1. Ge diffusion along the Σ9 (221)[11̄0] STGB in fcc Au: RPBE (remark: the same calculation in r2SCAN missed its lab check; may depend on the cell's width) activation energy for migration of the Ge interstitial or interstitialcy along [114̄] 0.71 eV